First-principles data

Calculations on the (11-20) surface of Ba6Ru3O12Cl2 (P-3m1) with r2SCAN yield a surface energy per unit area of 0.72 J/m².
Calculations on the Zr₂O(010) surface (Pbcn) with r2SCAN yield a surface energy per unit area of 1.92 J/m².
Calculations on the Mg₂Zn₃SeS₄(71-2) surface (Cm) with r2SCAN yield a surface energy per unit area of 0.56 J/m².
Calculations on the CeVO₃(100) surface (Pnma) with r2SCAN yield a surface energy per unit area of 1.39 J/m².
With r2SCAN, we obtain for the (10-1) surface of Ge5Se6 (C2/m) a surface energy per unit area of 0.14 J/m².
With r2SCAN+rVV10, we obtain for the ZnAl₂Te₄(110) surface (I-4) (remark: may be polar) a surface energy per unit area of 0.62 J/m².
With r2SCAN+rVV10, we obtain for the La₂BiN(001) surface (P4/nmm) a surface energy per unit area of 0.45 J/m².
With r2SCAN, we obtain for the (001) surface of Ti3Rh2Cd3 (P4/mmm) a surface energy per unit area of 0.84 J/m².
With r2SCAN+rVV10, we obtain for the orthorhombic Sr₂Si(011) surface a surface energy per unit area of 0.74 J/m².
Calculations on the (100) surface of SrAg26F27 (Fm-3m) with r2SCAN yield a surface energy per unit area of 0.38 J/m².
With r2SCAN, we obtain for the Mg₈Hg₃RuS₁₂(010) surface (P1) a surface energy per unit area of 0.61 J/m².
Calculations on the UMoC₂(112) surface (Pnma) with PBEsol yield a surface energy per unit area of 2.65 J/m².
With r2SCAN, we obtain for the (310) surface of Nb2O3 (C2/c) a surface energy per unit area of 1.81 J/m².
With r2SCAN, we obtain for the Zr₂SiAsTe₂(001) surface (P-4m2) a surface energy per unit area of 0.06 J/m².
With r2SCAN, we obtain for the SrLa₇Cu₄Sn₄O₂₄(011) surface (Pm) a surface energy per unit area of 1.12 J/m².
Calculations on the ZrRh₃Ge₂(11-20) surface (P6₃/mmc) with r2SCAN yield a surface energy per unit area of 1.81 J/m².
Calculations on the Zr₂Zn₃Ga₃(010) surface (Pmmm) with r2SCAN yield a surface energy per unit area of 1.69 J/m².
With r2SCAN, we obtain for the Ti₃Mn₂Rh(01-14) surface (P-3m1) a surface energy per unit area of 2.28 J/m².
With r2SCAN, we obtain for the (101) surface of Th2S3-type Ti2O3 (Pnma) a surface energy per unit area of 1.53 J/m².
With r2SCAN, we obtain for the Ti₂ZnGe₃(115) surface (Amm2) a surface energy per unit area of 1.33 J/m².
With r2SCAN+rVV10, we obtain for the (110) surface of KRe2O4F7 (P2/c) a surface energy per unit area of 0.22 J/m².
With r2SCAN, we obtain for the (110) surface of LiAl31 (Pm-3m) a surface energy per unit area of 1.06 J/m².
Calculations on the Bi₁₅Sc₁₆RuS₄₈(0001) surface (R3) with r2SCAN yield a surface energy per unit area of 0.45 J/m².
Calculations on the (21-31) surface of CaCu3Al2 (P6/mmm) with r2SCAN yield a surface energy per unit area of 1.31 J/m².
With r2SCAN, we obtain for the CuZn₇Sn₈As₁₆(213) surface (I-4) a surface energy per unit area of 0.74 J/m².
Calculations on the V₂Cr₃Si₃(310) surface (Ibam) with r2SCAN yield a surface energy per unit area of 2.33 J/m².
With r2SCAN, we obtain for the Ti₂NiAl₃(10-10) surface (P6₃/mmc) a surface energy per unit area of 1.81 J/m².
Calculations on the LuPt₂Cu₃(10-11) surface (P6/mmm) with r2SCAN+rVV10 yield a surface energy per unit area of 2.08 J/m².
Calculations on the Ga(NO₂)(NO₃)₄(110) surface (I-4) with r2SCAN+rVV10 (remark: perhaps lowered by a distortion) yield a surface energy per unit area of 0.25 J/m².
With r2SCAN, we obtain for the ScZr₂Co(101) surface (Pnma) (ISPIN = 1) a surface energy per unit area of 1.70 J/m².
Calculations on the Zn₂OS(102) surface (I-42d) with r2SCAN+rVV10 yield a surface energy per unit area of 0.85 J/m².
With r2SCAN, we obtain for the Ba₂LuAuO₄(101) surface (P4/mmm) a surface energy per unit area of 0.80 J/m².